At the PBEsol+DMFT level, TiN (under biaxial strain of -2.4% in the (111) plane) shows a largest lasting moment of a d shell in the paramagnet of 0.048 μB, a largest instantaneous moment of a d shell of 1.427 μB and a mass enhancement of the quasiparticles of 1.170.